Compound, Space group, System, Theory, Energy relative to the unstrained cell [meV/atom], "Uniaxial stress, positive in tension [GPa]"
Sb₂Se₃, #62, +2% [010] uniaxial strain, PET-MAD-S 1.6+D3(BJ) (machine-learned potential), 1.829, 1.045